Simulation summary

a-InGaZnO₄, Zn atom (bonded to 4 O; 2.80 Å from the defect) at an O vacancy holding one H (charge +1; as H on metal; the missing O was bonded to 1 In and 3 Zn; nearest metals Zn at 1.9 Å, Zn at 2.0 Å, In at 2.0 Å, Zn at 2.8 Å and Zn at 3.3 Å) by DFT-r2SCAN (remark: not checked against measurements; a learned potential made the glass; includes a lasting rearrangement of the glass; without the cell's charged background, about 0.2 eV higher per unit of positive charge; with the core hole its sign may differ) -> Zn 1s binding energy shift without final-state effects, relative to the Zn average in the defect-free film 0.13 eV, Zn 1s binding energy shift without final-state effects, relative to the same atom in the absence of the defect 0.02 eV
amorphous InZnO_x (In/Zn = 1/3), Zn atom (bonded to 4 O; to 5 O without the defect; 2.11 Å from the defect) at an O vacancy holding two H (charge +2; as one H on metal and a hydroxyl; the missing O was bonded to 2 In and 2 Zn; nearest metals Zn at 1.8 Å, Zn at 2.3 Å, In at 2.5 Å, In at 2.6 Å and Zn at 2.8 Å) by DFT-r2SCAN (remark: not checked against measurements; a learned potential made the glass; without the cell's charged background, about 0.2 eV higher per unit of positive charge; with the core hole its sign may differ) -> Zn 1s binding energy shift without final-state effects, relative to the Zn average in the defect-free film 0.21 eV, Zn 1s binding energy shift without final-state effects, relative to the same atom in the absence of the defect 0.50 eV